Computed values

1. Fe$_4$Pd$_{15}$Cu (P4/mmm): r²SCAN ρλ figure of merit along the worst transport axis 14.5 ×10⁻¹⁶ Ω m², transport spin polarisation 62 %
2. MnCoRh$_4$Ga$_2$ (P4/mmm): r²SCAN ρλ figure of merit along the worst transport axis 22.9 ×10⁻¹⁶ Ω m², transport spin polarisation 73 %
3. La$_2$Fe$_{17}$C$_2$ (C2/m): r²SCAN ρλ figure of merit along the worst transport axis 35.4 ×10⁻¹⁶ Ω m², transport spin polarisation 48 %
4. BaPd$_2$SnSb (P4/nmm): r²SCAN ρλ figure of merit along the worst transport axis 56.0 ×10⁻¹⁶ Ω m²